{"formula": "Cs2ZnGe3S8", "sg": "P21/c", "xc": "r²SCAN+D4", "remark": "it relaxed far from the starting structure", "ΔEf [eV/atom]": -0.86}
{"formula": "Zn3In2S6", "sg": "P3m1", "xc": "GGA-PBEsol", "ΔEf [eV/atom]": -0.65}